DFT results

Within DFT (r2SCAN), a Ga atom (bonded to 4 O; 2.44 Å from the defect) at interstitial H (charge +1; as a hydroxyl; nearest metals Ga at 2.4 Å, In at 2.7 Å, Zn at 2.9 Å, In at 2.9 Å and Zn at 3.2 Å) in a-InGaZnO4 at a low density of 4.75 g/cm³ (remark: not checked against measurements; a learned potential made the glass; without the cell's charged background, about 0.2 eV higher per unit of positive charge; with the core hole its sign may differ) is found to have an initial-state gallium 1s core-electron binding energy minus its mean value in the film without defects of 0.22 eV and a defect-induced initial-state shift in the Ga 1s binding energy of the same atom of 0.58 eV.